DFT results

PBEsol ΔSCF on r2SCAN+rVV10 geometries gives a Cl atom (bonded to Ti; one of 2 alike) of intact adsorbed TiCl4 on bare (001) surface of monoclinic HfO$_{2}$ (coverage 0.95 per nm²) (remark: its lab check passed, but had no case like this; the surface is metastable, as it has a lower form; at best metastable, as a reacted form is lower) a core-level Cl 2p3/2 binding energy (from the vacuum level of the adsorbate-free surface, calibrated to one measured line) of 204.43 eV.